Calculated properties

crystal & symmetry & case & functional & remark & result \\
\hline
zinc beryllium telluride (Zn$_{3}$BeTe$_{4}$) & P$\bar{4}$3m & Li incorporated on the Zn sublattice & HSE06 hybrid DFT & - & (0/1-) acceptor level above the valence band 0.10 eV; (0/1-) acceptor level below the conduction band 2.68 eV \\
molybdenum sulfide selenide (MoSeS) & P$\bar{3}$m1 & Ni incorporated on the Mo sublattice & r2SCAN+rVV10 with HSE06 band edges & further charges may be stable & (1+/0) donor level above the valence band 0.06 eV; (1+/0) donor level below the conduction band 1.21 eV; (0/1-) acceptor level above the valence band 0.55 eV; (0/1-) acceptor level below the conduction band 0.72 eV; (1-/2-) double acceptor level above the valence band 1.04 eV; (1-/2-) double acceptor level below the conduction band 0.23 eV \\